Calculated properties

r2SCAN+rVV10 gives a free-standing (111) film of 5 cation layers cut from polar orthorhombic (Pca21) HfO2 (polar axis c, with 3 HCl taken up on each face per 45 Å² cell) (remark: not checked against measurements; sensitive to the arrangement of H) a vacuum level step across the film (positive-polarization side minus negative-polarization side) of -1.69 eV and an ionisation potential shift relative to the clean slab (measured from the bulk valence band maximum, averaged over the two faces) of 0.96 eV.

PBEsol on r2SCAN+rVV10 geometries gives a vacuum-separated Hf0.5Zr0.5O2 (111) slab containing 2 cation planes and constructed from the non-centrosymmetric orthorhombic structure (space group Pca2_1) (c-axis polarization, alternating hafnium and zirconium planes, H2O uptake of 4 per 45 Å² per side) (remark: not checked against measurements; some molecules are loosely bound and turn easily; sensitive to the arrangement of H) a vacuum level step across the film (positive-polarization side minus negative-polarization side) of -0.22 eV.